Calculations on rhombohedral C2NbV2 [R-3m, no. 166] with HSE06 yield a wavenumber of the lowest-lying optical phonon at the Brillouin zone centre (negative if imaginary) of 162.6 cm⁻¹.
Calculations on orthorhombic InIr2Y2 [Immm, no. 71] (-1.5% biaxial strain parallel to (100)) with MS-PBEl yield an electronic density of states near the Fermi level (within about 0.2 eV) of 0.686 states/eV per atom, a strain energy per atom of 4.936 meV/atom and an average in-plane normal stress (+ tensile, − compressive) of -2.518 GPa.
With HSE06, we obtain for monoclinic K3LaS6Tb2 [C2/m, no. 12] a total magnetic moment per atom of 1.00 μB/atom.
Calculations on monoclinic AlCdCuTe3 [Cm, no. 8] with DD-r²SCANH+SOC yield a calculated E_gap of 1.50 eV.
Calculations on tetragonal Cu8Ir [I4/mmm, no. 139] (uniaxial strain ε = +1.5% along [110]) with PBEsol (remark: without LO-TO splitting) yield a top zone-centre optical mode of 243 cm⁻¹.
Calculations on tetragonal CGa2O [P-4m2, no. 115] (with the lattice vectors of Al2CO) with r²SCAN yield a nearest-neighbor distance averaged over all atoms of 1.916 Å and an average distance from the Ga site to its 4 nearest neighbors of 1.936 Å.
Calculations on La2NSeF [C2/m] with PET-MAD-S 1.6 (machine-learned potential) yield a polycrystalline shear modulus in the Voigt-Reuss-Hill approximation of 28.55 GPa, a Hill Young's modulus E_H of 74.29 GPa, a Poisson's ratio from the Hill-averaged bulk and shear moduli of 0.301, a polycrystalline longitudinal sound velocity of 4.145 km s⁻¹, an isotropic aggregate V_S of 2.212 km s⁻¹ and a θ_D^el of 261.8 K.
With rVV10, we obtain for monoclinic N2O2Se3 [C2/c, no. 15] (remark: without LO-TO splitting) a top zone-centre optical mode of 843 cm⁻¹.